First-principles data

Q: What does DFT (LDA) give for Au substituting for Cu (site 2 of 2) in LaAgCu2F8 in C2 (1 in 4) (remark: doubtful: it includes the strain energy of another functional's geometry)?
A: The energy of substitution is 2.2 eV.

Task: estimate the DFT-PBEsol result for W substituting for Mo in MoPd6Zn in P4/mmm (1 in 4).
Answer: energy of substitution -0.1 eV

Q: What does vdW-DF-cx give for P substituting for Te (site 5 of 5) in La2Te5 in P21/m (1 in 20) (remark: doubtful: it includes the strain energy of another functional's geometry)?
A: The energy of substitution is 1.2 eV.

Q: What does MACE-MPA-0 (machine-learned potential) give for an iron atom occupying a copper lattice site (Fe_Cu) in CuAu-ordered copper indium sulfide (1 in 8)?
A: The energy of substitution is 0.9 eV.

Task: estimate the hybrid DFT (HSE06) result for a silver atom occupying a hafnium lattice site (Ag_Hf) (13-fold site) in Hf5Te4 in I4/m (1 in 15).
Answer: energy of substitution 1.6 eV

Task: estimate the optPBE-vdW result for an aluminum atom occupying a zinc lattice site (Al_Zn) in ScHf2Rh4Zn in R-3m (1 in 4).
Answer: energy of substitution -0.6 eV

Task: estimate the r2SCAN+rVV10 result for a boron atom occupying a gallium lattice site (B_Ga) in 3C-gallium(III) phosphide (1 in 27).
Answer: energy of substitution 1.3 eV

Q: What does hybrid DFT (HSE06) give for a sulfur atom occupying a nitrogen lattice site (S_N) (site 2 of 4) in HfZr4CN4 in I4mm (1 in 20)?
A: The energy of substitution is 2.1 eV.

Task: estimate the r2SCAN+D3(BJ) result for an indium atom occupying a strontium lattice site (In_Sr) in cubic double perovskite strontium aluminum niobate (1 in 8).
Answer: energy of substitution 6.2 eV

Q: What does DFT-PBEsol give for a titanium atom occupying a vanadium lattice site (Ti_V) in lutetium orthovanadate (LuVO4) in Cmcm (1 in 6)?
A: The energy of substitution is 1.3 eV.

Q: What does hybrid DFT (HSE06) give for a manganese atom occupying a platinum lattice site (Mn_Pt) in L12 PtCu3 (1 in 8) (remark: doubtful: it includes the strain energy of another functional's geometry)?
A: The energy of substitution is 0.3 eV.

Task: estimate the hybrid DFT (HSE06) result for an oxygen atom occupying a nitrogen lattice site (O_N) (site 4 of 6) in Hf3Ta2NbN6 in P3m1 (1 in 24).
Answer: energy of substitution -0.8 eV

Task: estimate the DFT (r2SCAN) result for a palladium atom occupying a platinum lattice site (Pd_Pt) (site 2 of 2) in alpha-NbPt3 (1 in 24).
Answer: energy of substitution 0.3 eV

Task: estimate the DFT-PBEsol result for Hf substituting for Sr in Ba3Sr2In4 in P-3m1 (1 in 8).
Answer: energy of substitution 1.7 eV

Task: estimate the r2SCAN+D3(BJ) result for Ti substituting for Sc in ScOF in Fddd (1 in 8).
Answer: energy of substitution 2.3 eV

Task: estimate the PET-OMat-S (machine-learned potential) result for a gold atom occupying a magnesium lattice site (Au_Mg) in MgLaSn2 in I-42m (1 in 8).
Answer: energy of substitution 0.0 eV

Q: What does WC give for Pb substituting for Ti in L12 TiAl3 in Pm-3m (1 in 8) (remark: doubtful: it includes the strain energy of another functional's geometry)?
A: The energy of substitution is 3.7 eV.

Q: What does MACE-MPA-0 (machine-learned potential) give for a magnesium atom occupying an aluminum lattice site (Mg_Al) (site 3 of 8) in Al8PAs5Sb2 in Cm (1 in 24)?
A: The energy of substitution is 0.5 eV.

Q: What does DFT (r2SCAN) give for an antimony atom occupying a selenium lattice site (Sb_Se) (site 1 of 5) in ordered Mg0.4Cd0.6Se in Cm (1 in 15)?
A: The energy of substitution is 2.8 eV.

Task: estimate the PET-MAD-S 1.6 (machine-learned potential) result for a cadmium atom occupying an indium lattice site (Cd_In) (site 3 of 3) in Ba2Mg3In4Al in P-4m2 (1 in 16).
Answer: energy of substitution 0.5 eV

Task: estimate the PET-OMAD-S (machine-learned potential) result for a zirconium atom occupying a lanthanum lattice site (Zr_La) in LaAg2Al3 in P6/mmm (1 in 9).
Answer: energy of substitution 1.3 eV

Task: estimate the DFT-PBEsol result for a titanium atom occupying a gallium lattice site (Ti_Ga) in 2H delafossite copper gallium oxide (1 in 8).
Answer: energy of substitution -1.9 eV

Q: What does TM give for Sn substituting for V in V in Im-3m (1 in 32) (remark: doubtful: it includes the strain energy of another functional's geometry)?
A: The energy of substitution is -0.8 eV.

Task: estimate the hybrid DFT (HSE06) result for a copper atom occupying a platinum lattice site (Cu_Pt) (next to 1 Mg and 11 Pt) in MgPt8 in I4/mmm (1 in 24) (remark: doubtful: it includes the strain energy of another functional's geometry).
Answer: energy of substitution -0.1 eV

Q: What does r2SCAN+rVV10 give for a gallium atom occupying a magnesium lattice site (Ga_Mg) in Ca2MgO3 in P-3m1 (1 in 4)?
A: The energy of substitution is 4.2 eV.

Q: What does DFT (r2SCAN) give for a lithium atom occupying a cadmium lattice site (Li_Cd) (site 7 of 7) in Cd7Se5Te2 in R3m (1 in 21)?
A: The energy of substitution is -0.1 eV.

Q: What does DFT-PBEsol give for a selenium atom occupying an oxygen lattice site (Se_O) (next to 1 Nb and 2 Sc) in wolframite-type scandium niobate in P2/c (1 in 16)?
A: The energy of substitution is 5.3 eV.

Q: What does hybrid DFT (HSE06) give for Si substituting for N (next to 4 Sc and 2 Y) in YSc6InN8 in C2/m (1 in 16)?
A: The energy of substitution is 7.6 eV.

Q: What does hybrid DFT (HSE06) give for a barium atom occupying an yttrium lattice site (Ba_Y) in KYSiS4 in P21 (1 in 4)?
A: The energy of substitution is 2.7 eV.

Q: What does r2SCAN-L give for an antimony atom occupying a silicon lattice site (Sb_Si) (site 5 of 7) in ordered Ge0.0625Si0.9375 in R3 (1 in 30) (remark: doubtful: it includes the strain energy of another functional's geometry)?
A: The energy of substitution is 0.7 eV.

Task: estimate the DFT-PBEsol result for a sulfur atom occupying a carbon lattice site (S_C) in Zr4CN3 in P4/mmm (1 in 4).
Answer: energy of substitution 0.2 eV

Q: What does MACE-MPA-0 (machine-learned potential) give for Sn substituting for P (4-fold site) in MgP2 in Cmce (1 in 24)?
A: The energy of substitution is 0.9 eV.